Within GGA-PBE, BaPt [Cmcm] is found to have a net spin moment of 0.00 Bohr magnetons per atom.
Within r2SCAN meta-GGA, TmRhSi$_{3}$ [I4mm] (remark: 4f moments left out) is found to have a net spin moment of 0.00 Bohr magnetons per atom.
Within r2SCAN meta-GGA, BaSr$_{6}$O$_{2}$(O$_{2}$)$_{5}$ [C2/m] is found to have a net spin moment of 0.00 Bohr magnetons per atom.
Within r2SCAN meta-GGA, LaCu$_{2}$P$_{2}$ [P4/nmm] is found to have a net spin moment of 0.00 Bohr magnetons per atom.